First-principles data

Task: estimate the r2SCAN result for a (101) slab of Mg4TiN4 in P-1.
Answer: surface energy 1.68 J m-2

Q: What does r2SCAN give for the (201) surface of Sc2TiIr5B2 in P4/mbm?
A: The surface energy is 2.37 J m-2.

Q: What does r2SCAN give for a (110) slab of Zr3Sb in I-4?
A: The surface energy is 1.45 J m-2.

Q: What does r2SCAN give for a (102) slab of AgCuSe2 in P21/c?
A: The surface energy is 0.23 J m-2.

Q: What does r2SCAN give for the (210) surface of CsAg2BiS3 in P21/c?
A: The surface energy is 0.23 J m-2.

Q: What does r²SCAN+rVV10 give for the (101) surface of TlBiP2S6 in P21?
A: The surface energy is 0.27 J m-2.

Q: What does r2SCAN give for a (111) slab of La2Pt3Ge in Pmm2?
A: The surface energy is 0.95 J m-2.

Q: What does r²SCAN+rVV10 give for a (010) slab of Au2O(SeO3)2 in Pcca?
A: The surface energy is 0.14 J m-2.

Task: estimate the r2SCAN result for a (107) slab of CaPd2Cu in I4/mmm.
Answer: surface energy 0.91 J m-2

Task: estimate the r2SCAN result for a (10-11) slab of ErMgAu in P-62m.
Answer: surface energy 1.21 J m-2

Task: estimate the r²SCAN+rVV10 result for a (001) slab of MgHgTe2 in I-42d.
Answer: surface energy 0.40 J m-2

Task: estimate the r²SCAN+rVV10 result for a (213) slab of In4As3S in I-42m.
Answer: surface energy 0.49 J m-2

Q: What does r²SCAN+rVV10 give for a (103) slab of beta-K2SO4-type Tl2SeO4?
A: The surface energy is 0.30 J m-2.

Q: What does r2SCAN give for the (103) surface of ZrTi2Ga4 in I4/mmm?
A: The surface energy is 1.74 J m-2.

Q: What does r2SCAN give for a (310) slab of TiNi6Zn5 in Cmmm (ISPIN = 1)?
A: The surface energy is 1.91 J m-2.

Q: What does r2SCAN give for a (331) slab of Li3Pd in Fm-3m?
A: The surface energy is 0.71 J m-2.

Task: estimate the r2SCAN result for a (0001) slab of BiAs in R3m.
Answer: surface energy 0.32 J m-2

Q: What does r2SCAN give for a (010) slab of Sc2Zr3Ge4 in Pnma?
A: The surface energy is 1.31 J m-2.

Task: estimate the PBEsol result for a (101) slab of MgGa2SiN4 in I-42m.
Answer: surface energy 2.46 J m-2

Task: estimate the r2SCAN result for a (101) slab of Na2GdCl5 in Pnma.
Answer: surface energy 0.18 J m-2

Task: estimate the r2SCAN result for the (110) surface of Sc6Ni16Ge7 in Fm-3m.
Answer: surface energy 1.76 J m-2

Task: estimate the r2SCAN result for a (110) slab of Fe8Al in I4/mmm.
Answer: surface energy 2.27 J m-2

Task: estimate the r2SCAN result for the (21-31) surface of Zr4Zn3 in P6/mmm.
Answer: surface energy 1.77 J m-2

Q: What does r2SCAN give for a (10-11) slab of CaZn2Sb2 in P-3m1?
A: The surface energy is 0.35 J m-2.